Calculated properties

According to DFT-PBEsol, Ti2Mg5 (R-3m, no. 166) (lattice fixed to that of Ti2Al5) has a density of states N(E) averaged over approximately E_F ± 0.2 eV of 0.572 states/eV per atom.
At the DFT (r2SCAN) level, Ta3Zr2Fe2 (C2/m, no. 12) (biaxial ε_∥ = -2.4%, (001) plane) shows a lattice constant a of 10.30 angstrom, a b of 3.056 angstrom, a c of 8.020 angstrom, a density ρ of 11.64 g/cm^3, a mean distance to the closest neighbouring atom of 2.478 angstrom and a shortest Zr–neighbor distance in the first coordination shell of 2.572 angstrom.
At the DFT-PBEsol level, AgAuZnSiSe4 (I-4, no. 82) shows an average volume per atom of 23.5 Å³ per atom.
According to HSE12s, Hg2Zn2S3Te (Cm, no. 8) has a computed energy band gap of 1.06 eV.
According to DFT-PBEsol, Fe2Ir5Si (Pbam, no. 55) (remark: not the ground state) has a density of states N(E) averaged over approximately E_F ± 0.4 eV of 1.122 states/eV per atom, a spin polarization near the Fermi level of -3.79 %, a G_VRH of 121.3 GPa, a Hill-averaged Young's modulus of 314.3 GPa, a largest on-site spin moment of 2.662 μ_B and a ν_H of 0.296.
At the hybrid DFT (HSE06) level, ZnInSiN3 (Cc, no. 9) shows an electron effective mass m* of 0.26 m_e.
At the rev-vdW-DF2 level, Sn2ReS3Se3 (Cm) shows a computed energy band gap of 0.00 eV.
At the hybrid DFT (HSE06) level, AlB2N2Sb (P3m1, no. 156) (lattice fixed to that of AlB2N2As) shows a computed energy band gap of 0.00 eV.
According to PET-OMat-S (machine-learned potential), ScIrCoSi (F-43m, no. 216) has a lowest ω_opt(Γ) (< 0 if imaginary) of 162.1 1/cm.
At the PET-OMat-S (machine-learned potential) level, Ta4Os (I4/m, no. 87) shows an elastic stiffness constant C44 of 89.93 GPa, a ν_H of 0.338, a longitudinal acoustic velocity (polycrystalline average) of 4.398 km/s, a transverse elastic wave velocity in the polycrystal of 2.176 km/s and a θ_D from elastic constants of 281.0 K.
According to DFT (r2SCAN), Na2MgGeS4 (I-42m, no. 121) has an electron effective mass m* of 0.61 m_e.
At the DFT (LDA) level, Mn2Pt (P-3m1, no. 164) (pressure: 20 GPa) shows a computed energy band gap of 0.00 eV.
According to DFT (r2SCAN), FeIr3 (Pm-3m, no. 221) (uniaxially strained by +0.8% along [001]) has a computed energy band gap of 0.00 eV.
At the BEEF-vdW level, SeO2 (P42/mnm) shows a G_VRH of 61.19 GPa, a Hill-averaged Young's modulus of 161.0 GPa, a total energy with respect to the P1 structure of 399.8 meV per atom and a ν_H of 0.315.
According to hybrid DFT (HSE06), SrGeOSe2 (P2_12_12_1, no. 19) has a computed energy band gap of 3.44 eV. In the lab, it shows a band gap of 3.16 eV (orthorhombic).
At the hybrid DFT (HSE06) level, NpCl3 (P63/m) (+1% uniaxial strain along [0001]) shows a largest on-site spin moment of 3.949 μ_B.